Simulation summary

Crystal	Case	Functional	Remark	Result
SiO2 on (001)-oriented Si (structure model 3)	Si dangling bond (backed by three Si, a centre of the Pb family) near the interface, 0.9 Å into the Si from interface 1, total charge 0, reaction: Si-H + H2O → Si-OH + H2	HSE06	one path at one site in one model; the reactants have a lower arrangement; not checked against measurements	Ea,fwd 1.29 eV; energy difference between final and initial states, E_f − Ei -0.47 eV
an O vacancy near the interface of SiO2 on the polar faces of 4H-SiC	2.6 Å into the amorphous SiO2 from interface 2, the C face, (000-1), of 4H-SiC against SiO2, total charge 0, reaction: Si-Si + H2O → Si-OH + H-Si	HSE06	one path at one site in one model; an end point may not be fully relaxed; the top is that of the reactants' approach, before the bond breaks; the reactants have a lower arrangement; the bond breaks after this top; not checked against measurements	Ea,fwd 0.71 eV
regular Hf-O bond near the interface of HfSiO4 on Si(001)	1.4 Å into the amorphous HfSiO4 from interface 1, the upper (001) face of Si against HfSiO4, total charge 0, reaction: Hf-O + H2 → Hf-H + H-O	RPBE	one path at one site in one model; not checked against measurements	Ea,fwd 2.66 eV; activation energy of the reverse reaction 0.23 eV; energy difference between final and initial states, E_f − Ei 2.44 eV